[r²SCAN] Sr2Ag3ZnGa4 (P-4m2): bulk modulus = 62 GPa
[r2SCAN+rVV10] KCeAuS₃ (Cmcm): energy above hull (E_hull) = 17 meV atom⁻¹, atomization energy per atom = 4.51 eV per atom, mass per unit volume = 5.33 g cm⁻³, formation energy E_f calculated with spin–orbit coupling (SOC) = -1.464 eV per atom
[r²SCAN] Ba2Ag3InGe4 (P-4m2): Ba 5d projected DOS at the Fermi level (states/eV per Ba atom) = 0.33, Ag 4d projected DOS at the Fermi level (states/eV per Ag atom) = 0.094, In 5s projected DOS at the Fermi level (states/eV per In atom) = 0.036, In 5p projected DOS at the Fermi level (states/eV per In atom) = 0.11, Ge 4s projected DOS at the Fermi level (states/eV per Ge atom) = 0.030, Ge 4p projected DOS at the Fermi level (states/eV per Ge atom) = 0.52
[r²SCAN] Hf₃VRu₂ (P4/mmm): ΔE_f = -0.61 eV per atom
[r²SCAN] Mg3PtGa (P21/c): mean net atomic charge of Mg from Bader analysis = 1.50 e, mean net atomic charge of Pt from Bader analysis = -3.22 e, mean net atomic charge of Ga from Bader analysis = -1.29 e
[r²SCAN] SrAgAl₂Si (Imm2): principal component of the electric field gradient at the silicon site = -0.36 ×10²¹ V/m², EFG asymmetry parameter η at the Si site = 0.94
[r²SCAN] CaLa₈Ru₄ (C2/m): mass per unit volume = 6.14 g cm⁻³
[r²SCAN] Sr₂GaGe₆ (C2/m): mean Sr Bader volume = 19.1 Å³, mean Ga Bader volume = 18.9 Å³, mean Ge Bader volume = 25.0 Å³
[r2SCAN+U+rVV10] TlCuMnCl6 (C2): ΔE_f = -1.04 eV per atom
[r2SCAN+U] Ca₄NiO₆ (R-3c): in-plane (ab) hole effective mass = 11 m_e, m_h* along c = 5.7 m_e
[HSE06] RbK₂CaI₅ (Immm): calculated VBM–CBM gap = 4.26 eV
[r²SCAN] Cu (Fm-3m): spectral reflectance R(λ) at 450 nm = 58 %, spectral reflectance R(λ) at 550 nm = 67 %, spectral reflectance R(λ) at 633 nm = 70 %, spectral reflectance R(λ) at 650 nm = 71 %